fcc nickel, (001)-oriented surface, 8.7 Å slab | DFT-PBEsol (remark: doubtful) | net spin moment 0.67 μB per atom
CrCdSTe (P3m1), (11-20)-oriented surface, 3.8 Å slab | DFT-PBE | net spin moment 1.00 μB per atom